a gate stack of 2 nm HfO2 on 1.4 nm SiO2 with isolated Sn dopants in the HfO2 was studied in PBEsol, where its SiO2-equivalent thickness equals 1.85 nm.